DFT results

With DFT (LDA), we obtain for V3Cr4Si [Pmmm] an electronic DOS in a window of about ±0.2 eV centered on the Fermi energy of 1.011 states/eV per atom.